Computed values

Formula; System; Method; Remark; Result
the second intermediate in the aqueous cleavage of the Ge-O bond of Ge(OH)3-OGe(OH)3 (a cluster model of GeO2) by acetic acid; "3 further explicit waters, etchant at 1 mol/L, associative path; at this point: adduct"; B3LYP-D4/C-PCM; -; interatomic distance r(Ge-O) for the bond to the departing group 2.020 angstrom
carbon–chromium neutral-atom pair in isolation; most stable electronic state found within the spin-unrestricted approach; scalar-relativistic CCSD(T); unlike r2SCAN's; excess of α over β electrons at an interatomic distance of 0.5 Å 0.00